First-principles data

Ta₂C [#164], Sn impurity, rich limits set by the pure elements or spontaneous vacancies, ignoring other compounds by optB86b-vdW on r²SCAN geometries (remark: the same calculation in r2SCAN missed its lab check) → equilibrium activation energy Q for diffusion via Ta vacancies in the Ta-rich limit, measured from its lowest-energy site 8.40 eV, equilibrium activation energy Q for diffusion via Ta vacancies in the C-rich limit, measured from its lowest-energy site 7.41 eV
TaN [#187], K impurity, rich limits set by the pure elements or spontaneous vacancies, ignoring other compounds by r2SCAN (remark: this method missed its lab check; a structure wasn't relaxed in its final electronic state; this route is in doubt) → equilibrium activation energy Q for diffusion via Ta vacancies in the Ta-rich limit, measured from its lowest-energy site 6.57 eV, equilibrium activation energy Q for diffusion via Ta vacancies in the N-rich limit, measured from its lowest-energy site 3.91 eV
Ta₂N [#162], Rh impurity, rich limits set by the pure elements or spontaneous vacancies, ignoring other compounds by RPBE on r²SCAN geometries (remark: the same calculation in r2SCAN missed its lab check) → equilibrium activation energy Q for diffusion via Ta vacancies in the Ta-rich limit, measured from its lowest-energy site 4.95 eV, equilibrium activation energy Q for diffusion via Ta vacancies in the N-rich limit, measured from its lowest-energy site 3.78 eV